Simulation summary

Q: What does DFT (LDA) give for H2LiNa [P4/mmm, No. 123]?
A: The excess enthalpy over a mechanical mixture of Fm-3m LiH and Fm-3m NaH is 65.65 meV per atom.